Calculated properties

yttrium substituting for molybdenum next to one hydrogen adatom in free-standing monolayer 2H-MoS2 by HSE06 hybrid DFT (remark: the same atoms are lower as another defect; such sites, shapes and spins missed their lab check) → shortest Y–S interatomic distance at charge +1 2.59 angstrom, Bader (QTAIM) charge of the Y atom, q = +1 1.80 e, shortest H–S interatomic distance at charge +1 1.35 angstrom, height of hydrogen above the surface atomic plane of the 2D layer (charge state +1) 1.25 angstrom, Bader (QTAIM) charge of the H atom, q = +1 0.10 e, shortest Y–S interatomic distance at charge 0 2.57 angstrom